Computed values

rubidium telluride (RbTe) (space group Pbam, No. 55), +2.4% uniaxial deformation along [100] by MACE-MPA-0 (machine-learned potential) → energy relative to the unstrained cell 0.850 meV/atom, uniaxial stress, positive in tension 0.262 GPa
ruthenium iron zinc carbide (RuFe2ZnC) (space group P4/mmm, No. 123), +1.2% uniaxial deformation along [001] by PBEsol → energy relative to the unstrained cell 2.303 meV/atom, uniaxial stress, positive in tension 5.522 GPa
L12 Pd3Ti, -1.2% (111) biaxial strain by mBEEF → energy relative to the unstrained cell 5.821 meV/atom, mean in-plane stress, positive in tension -5.176 GPa
intermetallic LaNiRhSn2 (space group P4/nmm, No. 129), -4.5% (001) biaxial strain by PET-OMat-S (machine-learned potential) → energy relative to the unstrained cell 30.12 meV/atom, mean in-plane stress, positive in tension -5.156 GPa